r2SCAN meta-GGA run on GaAl₃BAs₅ (space group R3m), using the InAl₃BAs₅ cell parameters finished: calculated band gap = 0.41 eV
PET-OMAD-S (machine-learned potential) run on TiV2Mo (space group Fm-3m) (remark: without LO-TO splitting) finished: top optical phonon = 283 cm-1